Computed values

r2SCAN+rVV10 gives 2D NbOBr₂ (monolayer, NbOI₂ prototype) (at +4% strain along the halogen-bridged axis with the other axis held, uniform polarization reversal at fixed lattice, at the transition state) (remark: not checked against measurements) a shortest Nb–O interatomic distance for Nb with 6 neighbours of 1.83 Å, a distance from 6-coordinate Nb to its farthest O neighbor of 2.04 Å, a shortest Nb–Br interatomic distance for Nb with 6 neighbours of 2.59 Å and a distance from 6-coordinate Nb to its farthest Br neighbor of 2.71 Å.
r2SCAN+rVV10 predicts that 2D NbOCl₂ (monolayer, NbOI₂ prototype) (at +1% biaxial strain, uniform polarization reversal at fixed lattice, at the transition state) (remark: not checked against measurements) has a shortest Nb–O interatomic distance for Nb with 6 neighbours of 1.80 Å, a distance from 6-coordinate Nb to its farthest O neighbor of 2.10 Å, a shortest Nb–Cl interatomic distance for Nb with 6 neighbours of 2.44 Å and a distance from 6-coordinate Nb to its farthest Cl neighbor of 2.53 Å.